Calculated properties

Task: estimate the r2SCAN+rVV10 result for the reaction O-AlEt(OH)* + H2O → O-Al(OH)2* + C2H6 (co-reactant's ligand exchange; following O-H* + AlEt3 → O-AlEt2* + C2H6 and then O-AlEt2* + H2O → O-AlEt(OH)* + C2H6; the grafted Al is bonded to one O and one OH of the surface) on hydroxylated α-cristobalite SiO₂(101) (single silanols, 4.9 OH/nm²) (1.63 nm² supercell) (remark: this method missed its lab check on barriers).
Answer: energy barrier relative to the adsorbed reactants 1.30 eV, ΔE‡ relative to separated reactants 0.19 eV and ΔE‡_rev (adsorbed products → TS) 2.04 eV